Calculated properties

Compound & Case & Theory & Remark & Result \\
\hline
the gas-phase protolysis MoF5 + CH3CH(CH3)OH → Mo(CH3CH(CH3)O)F4 + HF & - & PW6B95-D3(BJ)//ωB97X-D3(BJ) & the same calculation in ωB97M-V missed its lab check on activation energies & activation enthalpy at 298 K (from separated reactants, doublet path) -28.7 kJ/mol \\
insertion reaction RhH(CO)$_4$ + SiF$_2$ → Rh(SiHF$_2$)(CO)$_4$ in the gas phase & - & CCSD(T)//ωB97X-D3(BJ) & the same calculation in ωB97M-V missed its lab check on activation energies; its basis overbinds saddles with such heavy atoms, so the barrier is probably too low & activation enthalpy at 298 K (from separated reactants, singlet path) 94.5 kJ/mol \\
the gas-phase ligand exchange Cu(dmap)2 + Zn(C2H5)2 → Cu(C2H5)(dmap) + Zn(C2H5)(dmap) & dmap: 1-dimethylamino-2-propoxide & ωB97M-V//ωB97X-D3(BJ) & not checked against measurements; the saddle lies below the separated products & activation enthalpy at 298 K (from separated reactants, doublet path) -22.0 kJ/mol \\
the gas-phase protolysis GeCl3I + HI → GeCl2I2 + HCl & - & PW6B95-D3(BJ)//ωB97X-D3(BJ) & the same calculation in ωB97M-V missed its lab check on activation energies & activation enthalpy at 298 K (from separated reactants, singlet path) 124.9 kJ/mol \\
the gas-phase oxidative addition Ru(CO)4 + HF → RuHF(CO)4 & - & PBE0-D3(BJ)//ωB97X-D3(BJ) & the same calculation in ωB97M-V missed its lab check on activation energies & activation enthalpy at 298 K (from separated reactants, singlet path) 71.3 kJ/mol \\
silylation channel of the gas-phase ReCl$_5$ + SiH$_4$ reaction leading to Re(SiH$_3$)Cl$_4$ + HCl & - & CCSD(T)//ωB97X-D3(BJ) & not checked against measurements; strong spin-orbit coupling is left out; its basis overbinds saddles with such heavy atoms, so the barrier is probably too low & activation enthalpy at 298 K (from separated reactants, triplet path) 90.8 kJ/mol \\
bimolecular gas-phase exchange VOCl$_3$ + SiH(CH$_3$)$_3$ → VH(O)Cl$_2$ + SiCl(CH$_3$)$_3$ & - & PW6B95-D3(BJ)//ωB97X-D3(BJ) & not checked against measurements & activation enthalpy at 298 K (from separated reactants, singlet path) 67.0 kJ/mol \\
the gas-phase protolysis Al(CH3)2Cl + PH3 → Al(CH3)2(PH2) + HCl & - & ωB97M-V//ωB97X-D3(BJ) & this method missed its lab check on activation energies; the saddle lies below the separated products & activation enthalpy at 298 K (from separated reactants, singlet path) 110.4 kJ/mol \\
gas-phase protolysis Ti(N(CH3)2)3Cp + HCOOH → Ti(N(CH3)2)3(HCOO) + CpH & - & ωB97M-V//ωB97X-D3(BJ) & this method missed its lab check on activation energies; part of the path wasn't followed, so the barrier may be higher & activation enthalpy at 298 K (from separated reactants, singlet path) 76.0 kJ/mol \\
Si(CH$_3$)$_3$(N(CH$_3$)$_2$)(g) + PH$_3$(g) → CH$_3$Si(CH$_3$)$_2$PH$_2$(g) + HN(CH$_3$)$_2$(g) & - & CCSD(T)//ωB97X-D3(BJ) & the same calculation in ωB97M-V missed its lab check on activation energies & activation enthalpy at 298 K (from separated reactants, singlet path) 143.3 kJ/mol \\
insertion reaction SiF$_4$ + SiHCl → SiHClFSiF$_3$ in the gas phase & - & ωB97M-V//ωB97X-D3(BJ) & this method missed its lab check on activation energies & activation enthalpy at 298 K (from separated reactants, singlet path) 34.8 kJ/mol \\
the gas-phase silylation Sc(Me-amd)Cp2 + SiH4 → Sc(SiH3)Cp2 + HMe-amd & HMe-amd: N,N'-dimethylacetamidine, Me-amd: N,N'-dimethylacetamidinate & r2SCAN-D4//ωB97X-D3(BJ) & not checked against measurements; the saddle lies below the separated products & activation enthalpy at 298 K (from separated reactants, singlet path) 101.5 kJ/mol \\
bimolecular gas-phase exchange RhH(CO)$_4$ + In(CH$_3$)$_3$ → Rh(CH$_3$)(CO)$_4$ + InH(CH$_3$)$_2$ & - & ωB97M-V//ωB97X-D3(BJ) & not checked against measurements; a far lower saddle may exist & activation enthalpy at 298 K (from separated reactants, singlet path) 163.3 kJ/mol \\
formation of NiH(SH)(CO)$_3$ from Ni(CO)$_3$ and H$_2$S by gas-phase oxidative addition & - & PW6B95-D3(BJ)//ωB97X-D3(BJ) & the same calculation in ωB97M-V missed its lab check on activation energies & activation enthalpy at 298 K (from separated reactants, singlet path) 97.5 kJ/mol \\
gas-phase silylation MoCp2Cl2 + SiH4 → Mo(SiH3)CpCl2 + CpH & - & PBE0-D3(BJ)//ωB97X-D3(BJ) & not checked against measurements & activation enthalpy at 298 K (from separated reactants, triplet path) 161.6 kJ/mol \\
formation of Ir(SiH$_2$Cl)Cl$_2$(CO)$_3$ from IrCl(CO)$_3$ and SiH$_2$Cl$_2$ by gas-phase oxidative addition & - & PBE0-D3(BJ)//ωB97X-D3(BJ) & the same calculation in ωB97M-V missed its lab check on activation energies & activation enthalpy at 298 K (from separated reactants, singlet path) 94.8 kJ/mol \\
bimolecular gas-phase exchange WH$_3$(O)Cl + SiH$_4$ → WH$_4$(O) + SiH$_3$Cl & - & ωB97M-V//ωB97X-D3(BJ) & not checked against measurements; the saddle lies below the separated products & activation enthalpy at 298 K (from separated reactants, singlet path) 69.9 kJ/mol \\
bimolecular gas-phase exchange CoCl$_2$ + Si$_2$H$_6$ → CoHCl + SiH$_3$SiH$_2$Cl & - & CCSD(T)//ωB97X-D3(BJ) & not checked against measurements; the saddle lies below the separated products; its basis overbinds saddles with such heavy atoms, so the barrier is probably too low & activation enthalpy at 298 K (from separated reactants, quartet path) 46.6 kJ/mol \\
formation of MoH(OH)Br$_4$ from MoBr$_4$ and H$_2$O by gas-phase oxidative addition & - & ωB97M-V//ωB97X-D3(BJ) & this method missed its lab check on activation energies; a lower saddle may exist & activation enthalpy at 298 K (from separated reactants, singlet path) 218.6 kJ/mol \\
gas-phase formation of GeH$_3$OOH and H$_2$ from GeH$_4$ and H$_2$O$_2$ by protonolysis & - & CCSD(T)//ωB97X-D3(BJ) & the same calculation in ωB97M-V missed its lab check on activation energies; its basis overbinds saddles with such heavy atoms, so the barrier is probably too low & activation enthalpy at 298 K (from separated reactants, singlet path) 186.6 kJ/mol \\
the gas-phase protolysis TaCp(CO)4 + HBr → TaBr(CO)4 + CpH & - & PW6B95-D3(BJ)//ωB97X-D3(BJ) & the same calculation in ωB97M-V missed its lab check on activation energies & activation enthalpy at 298 K (from separated reactants, singlet path) 132.9 kJ/mol \\
exchange reaction IrCl(CO)3(g) + SiH2I2(g) → IrI(CO)3(g) + SiH2ClI(g) & - & PW6B95-D3(BJ)//ωB97X-D3(BJ) & not checked against measurements & activation enthalpy at 298 K (from separated reactants, singlet path) 45.6 kJ/mol \\
the gas-phase protolysis TiF2I2 + HF → TiF3I + HI & - & r2SCAN-D4//ωB97X-D3(BJ) & the same calculation in ωB97M-V missed its lab check on activation energies & activation enthalpy at 298 K (from separated reactants, singlet path) 9.9 kJ/mol \\
gas-phase formation of Ga(CH$_3$S)(CH$_3$)$_2$ and CH$_4$ from Ga(CH$_3$)$_3$ and CH$_3$SH by protonolysis & - & CCSD(T)//ωB97X-D3(BJ) & the same calculation in ωB97M-V missed its lab check on activation energies; its basis overbinds saddles with such heavy atoms, so the barrier is probably too low & activation enthalpy at 298 K (from separated reactants, singlet path) 41.2 kJ/mol \\